Calculated properties

Calculations on rock-salt cadmium(II) telluride with DFT (PBE) yield an elastic stiffness coefficient c44 of 14.98 GPa, a νH of 0.325, a speed of sound (longitudinal, polycrystalline) of 3.222 km s⁻¹, a vt (polycrystal) of 1.641 km s⁻¹ and a Debye temperature from elastic constants of 179.2 K. As measured, CdTe (F-43m) has a Debye temperature of 162 K. As measured, CdTe (zincblende, F-43m) has a Poisson's ratio of 0.41, a longitudinal speed of sound of 3.4 km/s (300 K) and a transverse speed of sound of 1.7 km/s (300 K).
Calculations on Ge2 Sb1 Sc1 Te5 [#156] with B3LYP yield a calculated band gap of 1.07 eV.
Calculations on monoclinic HfO2 [P21/c] with BLYP (remark: doubtful: it includes the strain energy of another functional's geometry) yield a formation enthalpy of -3.76 eV atom⁻¹. In the lab, HfO2 (P21/c) shows a formation enthalpy of -1144.7 kJ/mol (monoclinic, 298 K).
Calculations on a two-dimensional (2D) nanosheet of InS (indium(II) sulfide) (on the lattice of InSe) with PW91+SOC yield an electron affinity of 3.80 eV.
With DFT (PBEsol), we obtain for Ge6 Ti9 Zr1 [#38] (at 6 GPa) an average DOS within approximately ±0.4 eV of the Fermi level of 0.681 states/eV per atom.
Calculations on Mo1 S1 Te1 [#8] (+1.5% uniaxial strain along [001]) with r2SCAN meta-GGA yield a calculated band gap of 0.68 eV.
Calculations on Ga4 La1 Pt4 Y1 [#99] (+1% biaxial strain in the (001) plane) with PET-OMat-S (machine-learned potential) yield an E_strain of 0.541 meV per atom and an average of the two in-plane principal stresses (tension taken as positive) of 0.426 GPa.
With DFT (PBE), we obtain for Cr2 Fe2 Si5 Zr2 [#72] a formation enthalpy of -0.55 eV atom⁻¹.
With rev-vdW-DF2, we obtain for SnBr2 (tin dibromide) [#62] (remark: doubtful) a CBM effective mass of 0.92 m_0.
Calculations on Ge2 Nb1 Ti1 [#38] (+1.5% biaxial strain in the (100) plane, other dimensions held) with DFT-LDA yield a DOS at the Fermi level of 0.531 states/eV per atom and a mean Fermi velocity ⟨vF⟩ of 4.981 10⁵ m/s.
Calculations on a two-dimensional (2D) nanosheet of S1 Ta1 Te1 (+2% biaxial strain in its plane) with DFT (PBE) (remark: without LO-TO splitting) yield a highest phonon wavenumber at q = 0 (without LO–TO splitting) of 307 cm^-1.
With DFT (PBEsol), we obtain for Al1 Ga2 P3 [#146] (remark: doubtful: it includes the strain energy of another functional's geometry) a formation enthalpy of -0.44 eV atom⁻¹.